Simulation summary

Within r2SCAN+U, Ho$_{2}$NiB$_{4}$O$_{10}$ in No. 14 (absolute temperature 300 K) is found to have a wavenumber below which vibrational modes carry 50% of the heat current of 64 cm-1 and a wavenumber below which vibrational modes carry 90% of the heat current of 224 cm-1. Within r2SCAN, ZrSnO$_{4}$ in No. 15 (absolute temperature 600 K) is found to have a wavenumber below which vibrational modes carry 50% of the heat current of 80 cm-1 and a wavenumber below which vibrational modes carry 90% of the heat current of 334 cm-1. Sr$_{2}$YFeO$_{5}$ in No. 36 (absolute temperature 300 K) was studied in r2SCAN+U, where its wavenumber below which vibrational modes carry 50% of the heat current equals 64 cm-1 and its wavenumber below which vibrational modes carry 90% of the heat current equals 194 cm-1. Within r2SCAN+rVV10, ordered Ba$_{0.25}$Sr$_{0.75}$S in No. 65 (absolute temperature 600 K) is found to have a wavenumber below which vibrational modes carry 50% of the heat current of 45 cm-1 and a wavenumber below which vibrational modes carry 90% of the heat current of 126 cm-1. Within r2SCAN+rVV10, Sr$_{3}$TeSe$_{2}$ in No. 164 (absolute temperature 600 K) is found to have a wavenumber below which vibrational modes carry 50% of the heat current of 64 cm-1 and a wavenumber below which vibrational modes carry 90% of the heat current of 114 cm-1. Within r2SCAN, AgMg$_{3}$(CO$_{3}$)$_{4}$ in No. 5 (absolute temperature 300 K) is found to have a wavenumber below which vibrational modes carry 50% of the heat current of 66 cm-1 and a wavenumber below which vibrational modes carry 90% of the heat current of 225 cm-1. VSe$_{4}$ in No. 15 (absolute temperature 300 K) was studied in r2SCAN+rVV10, where its wavenumber below which vibrational modes carry 50% of the heat current equals 34 cm-1 and its wavenumber below which vibrational modes carry 90% of the heat current equals 78 cm-1. Within r2SCAN+U, Ba$_{3}$CaMo$_{2}$O$_{9}$ in No. 5 (absolute temperature 300 K) is found to have a wavenumber below which vibrational modes carry 50% of the heat current of 58 cm-1 and a wavenumber below which vibrational modes carry 90% of the heat current of 254 cm-1. Within r2SCAN, TiMnRhGe in No. 216 (absolute temperature 600 K) is found to have a wavenumber below which vibrational modes carry 50% of the heat current of 117 cm-1 and a wavenumber below which vibrational modes carry 90% of the heat current of 243 cm-1. CdIn$_{2}$SiAs$_{4}$ in No. 121 (absolute temperature 300 K) was studied in r2SCAN+rVV10, where its wavenumber below which vibrational modes carry 50% of the heat current equals 32 cm-1 and its wavenumber below which vibrational modes carry 90% of the heat current equals 80 cm-1. Mg2HfO4 in Fd-3m (at 300 K) was studied in r2SCAN, where its wavenumber below which vibrational modes carry 50% of the heat current equals 65 cm-1 and its wavenumber below which vibrational modes carry 90% of the heat current equals 248 cm-1. CuAu-type CuInSe$_{2}$ (absolute temperature 300 K) was studied in r2SCAN+rVV10, where its wavenumber below which vibrational modes carry 50% of the heat current equals 28 cm-1 and its wavenumber below which vibrational modes carry 90% of the heat current equals 69 cm-1.